Simulation summary

| Crystal | Case | Method | Remark | Result |
|---|---|---|---|---|
| a-HfO2 (6.7 OH/nm²) | H2O adsorbed on a full inhibitor layer of hexanethiol (bound by HexSH + OH* → C6H13S* + H2O; 4.2 per nm²), 1.19 nm² surface unit cell | transition-state theory on ωB97M-V//r2SCAN+rVV10 | r2SCAN+rVV10 missed its lab check on layers' densities and losses; one patch of a glass that a learned potential made | Arrhenius Ea for molecular desorption at 250 °C 0.66 eV; log10 of the molecular desorption rate constant in s⁻¹ at 150 °C 8.2; log10 of the molecular desorption rate constant in s⁻¹ at 250 °C 9.7; log10 of the molecular desorption rate constant in s⁻¹ at 350 °C 10.7; log10 of the molecular desorption rate constant in s⁻¹ at 450 °C 11.4 |
| Co(0001), with a full layer of H in fcc hollows | aniline adsorbed, 0.84 nm² cell | transition-state theory on optB88-vdW//r2SCAN+rVV10 | not checked against measurements | Arrhenius Ea for molecular desorption at 250 °C 0.67 eV; log10 of the molecular desorption rate constant in s⁻¹ at 150 °C 8.6; log10 of the molecular desorption rate constant in s⁻¹ at 250 °C 10.1; log10 of the molecular desorption rate constant in s⁻¹ at 350 °C 11.2; log10 of the molecular desorption rate constant in s⁻¹ at 450 °C 11.9 |
| a-SiO2 (4.1 OH/nm²) | Mo(CO)6 adsorbed on a full inhibitor layer of butylphosphonic acid (bound by BuPO3H2 + OH* → PC4H10O3* + H2O; 3.4 per nm²), 1.45 nm² surface unit cell | transition-state theory on ωB97M-V//r2SCAN+rVV10 | not checked against measurements; one patch of a glass that a learned potential made; the slab has a lower form; with estimated vibrations | Arrhenius Ea for molecular desorption at 250 °C 0.67 eV; log10 of the molecular desorption rate constant in s⁻¹ at 150 °C 8.4; log10 of the molecular desorption rate constant in s⁻¹ at 250 °C 10.0; log10 of the molecular desorption rate constant in s⁻¹ at 350 °C 11.0 |
| hydroxylated m-ZrO2(-111) with 4.5 × 10¹⁴ bridging OH/cm² | RuO4 adsorbed, 1.33 nm² surface unit cell | transition-state theory on HSE06-D3(BJ)//r2SCAN+rVV10 | not checked against measurements; includes a rearrangement of the surface | Arrhenius Ea for molecular desorption at 250 °C 1.21 eV; log10 of the molecular desorption rate constant in s⁻¹ at 150 °C 2.9; log10 of the molecular desorption rate constant in s⁻¹ at 250 °C 5.7; log10 of the molecular desorption rate constant in s⁻¹ at 350 °C 7.6; log10 of the molecular desorption rate constant in s⁻¹ at 450 °C 8.9 |